First-principles data

1. bilayer of H-WSTe (S-W-Te from the bottom) in AbA CbC stacking, bottom-up stacking notation, uppercase anions: optB86b-vdW (remark: not checked against measurements; sensitive to the choice of valence shells) relative energy with respect to AbA BaB stacking 28.31 meV per unit cell, spacing of the atomic planes bounding the van der Waals gap 3.361 angstrom